First-principles data

| Compound | System | Functional | Isotropic ¹¹B hyperfine coupling constant [MHz] | ¹¹B anisotropic hyperfine constant b (A∥ = a + 2b) [MHz] | ¹¹B quadrupolar coupling constant C<sub>Q</sub> [MHz] | Spin-up minus spin-down electron count in the atom's Voronoi cell [electrons] |
|---|---|---|---|---|---|---|
| hexagonal BN | (V<sub>N</sub> + Mg<sub>B</sub>) complex, at the measured lattice, charge +1, spin 1/2, about Cs symmetry, nucleus: B with 3 N at 1.42 to 1.44 Å, 1.42 Å from the atom with the most spin, mean of 2 alike | DD-PBE0 on HSE06 geometries | -11.5 | 2.51 | 3.80 | 0.000 |